Computed values

Q: What does r2SCAN+rVV10 give for the etch step F2(g) → F (on a further Si and a further Si) + F (on a further Si), with the surface's Si-Si parted (the first reaction of F2 near the Sn-Si back bond of (*Si)SnF3; once the site has reacted with 2 F2; Sn in place of the reacting Si atom) on (2×1)-reconstructed Si(100) surface with each dimer atom capped by a single F (1.18 nm² cell)?
A: The change in the cell's outward dipole (with the products adsorbed, from the surface before the step) is -0.09 e Å.

Task: estimate the r2SCAN+rVV10 result for the etch step (*O)3SiF + HCl(g) + H2O(g) → (*O)2SiClF + *OH + H2O(g) (HCl breaking the Si-O back bond, with H2O as the proton's relay) on a-SiO2 (4.1 OH/nm²) (at the Si that starts bonded to F at 1.58, O at 1.60, O at 1.61 and O at 1.63 Å, whose 1.63 Å bond breaks, 1.45 nm² cell) (remark: one patch of a glass that a learned potential made; one site of one small amorphous model; the reference surface relaxed to a lower form; the surface is metastable, as it has a lower form).
Answer: change in the cell's outward dipole (after the step, with any gaseous product gone, from the surface before the step) -0.10 e Å

Q: What does r2SCAN+rVV10 give for the etch step (*Ge)2(*GeH)GeH + CF2(g) → (*Ge)2GeH-CF2-*GeH (CF2 inserting into the Ge-Ge dimer bond) on (2×1)-reconstructed Ge(100) surface with each dimer atom capped by a single H (1.28 nm² cell)?
A: The change in the cell's outward dipole (at the transition state, from the surface before the step) is -0.01 e Å, the Hirshfeld charge of the reacting C atom (at the transition state) is 0.12 e and the change in the cell's outward dipole (with the products adsorbed, from the surface before the step) is -0.21 e Å.

Q: What does r2SCAN+rVV10 give for the etch step F2(g) → F (on a further Si) + F (on the site's own Si and its neighbour Ge), with the surface's Si-Ge parted (the first reaction of F2 near the Si-Si back bond of (*Ge)(*GeF)(*Si)SiF) on F/Si0.5Ge0.5(100)-(2×1) at a coverage of one F on each dimer atom (at a site with one Si that starts bonded to F at 1.59, Si at 2.35, Ge at 2.39 and Ge at 2.47 Å, 1.22 nm² cell) (remark: one random arrangement of the alloy; the saddle may be that of another motion)?
A: The change in the cell's outward dipole (at the transition state, from the surface before the step) is 0.06 e Å and the Hirshfeld charge of the reacting Si atom (at the transition state) is 0.21 e.